Simulation summary

Task: estimate the HSE06 result for Ti on the Si site neighboring Cl on the C site in 4H-silicon carbide (4H polytype, charge 0, spin 1/2, on the quasi-cubic site of C and the quasi-cubic site of Si, about Cs symmetry, nucleus: Si with 4 C at 1.83 to 1.90 Å, 3.23 Å from the atom with the most spin, mean of 2 alike) (remark: the ground state is unsure; the isotropic part lacks core polarization).
Answer: ²⁹Si A-tensor principal component of least magnitude -9.50 MHz, ²⁹Si A-tensor principal component of second-largest magnitude -10.2 MHz and largest-magnitude principal value of the ²⁹Si hyperfine tensor -12.7 MHz